Q: What does r2SCAN meta-GGA give for the tetragonal TiAl2(001) surface [I41/amd] (outermost layer Al, subsurface Ti)?
A: The surface formation energy is 1.72 J m⁻².

Task: estimate the r2SCAN meta-GGA result for the tetragonal TaSe4(110) surface [P4/mcc] (outermost layer Se, subsurface Se and Ta).
Answer: surface formation energy 0.06 J m⁻²

Task: estimate the r2SCAN meta-GGA result for the Zr3AlC2 MAX phase(10-12) surface [P63/mmc] (outermost layer half a plane of Al2C2, subsurface Zr).
Answer: surface formation energy 2.19 J m⁻²

Task: estimate the r2SCAN+U result for the (110) surface of AgFe(SO4)2 [C2/m] (ending in O over S and O).
Answer: surface formation energy 0.61 J m⁻²

Task: estimate the r2SCAN+U result for the rhombohedral La2CoMnO6(11-20) surface [R-3] (outermost layer O, subsurface O and O).
Answer: surface formation energy 1.28 J m⁻²

Task: estimate the r2SCAN meta-GGA result for the trigonal Ba3Si6O12N2(10-10) surface [P-3] (outermost layer Si, subsurface O).
Answer: surface formation energy 1.35 J m⁻²

Q: What does r2SCAN meta-GGA give for the monoclinic CuAlTeS(010) surface [Cc] (outermost layer Cu, subsurface TeS)?
A: The surface formation energy is 0.42 J m⁻².

Q: What does r2SCAN meta-GGA give for the (10-10) surface of V2CAs [P63/mmc] (ending in As (out of V2As) over 2 V (out of V2As) and 2 C)?
A: The surface formation energy is 1.60 J m⁻².